Q: What does r²SCAN+rVV10 give for (ethylcyclopentadienyl)(pyrrolyl)ruthenium adsorbed on bare Ru(0001) surface (1.01 nm² cell) (remark: crowded by its periodic images; the adsorbed molecule has a nearly broken bond)?
A: The E_ads of the molecule (negative = bound) is -4.36 eV.

Task: estimate the HSE06-D3(BJ)//r²SCAN+rVV10 result for tetrakis(tert-butoxo)hafnium adsorbed on a full inhibitor layer of (dimethylamino)trimethylsilane (bound by SiMe3(NMe2) + H* → SiC3H9* + C2H7N; 2.8 per nm²), less one molecule per cell, on amorphous SiO2 with 4.1 OH per nm² (1.45 nm² cell) (remark: not checked against measurements; one patch of a glass that a learned potential made; the slab has a lower form).
Answer: E_ads of the molecule (negative = bound) -1.01 eV

Q: What does ωB97M-V//r²SCAN+rVV10 give for HfCl4 adsorbed on a full inhibitor layer of CF3COOH (bound by CF3COOH + NH2* → C2O2F3* + NH3; 3.4 per nm²), less one molecule per cell, on amorphous Si₃N₄ with 4.3 NH₂ and 4.3 NH per 100 Å² of surface (1.16 nm² cell) (remark: not checked against measurements; one patch of a glass that a learned potential made; the slab has a lower form)?
A: The E_ads of the molecule (negative = bound) is -1.17 eV.

Q: What does r²SCAN+rVV10 give for H2O adsorbed on a full inhibitor layer of acetic acid (bound by AcOH → C2H3O2* + ½ H2; 7.4 per nm²) on bare W(110) surface (1.48 nm² cell) (remark: this method missed its lab check on layers' densities and losses)?
A: The E_ads of the molecule (negative = bound) is -0.33 eV.

Q: What does optB88-vdW//r²SCAN+rVV10 give for (dimethylamino)trimethylsilane adsorbed on bare amorphous Al2O3 (1.11 nm² cell) (remark: not checked against measurements; one patch of a glass that a learned potential made)?
A: The E_ads of the molecule (negative = bound) is -1.96 eV.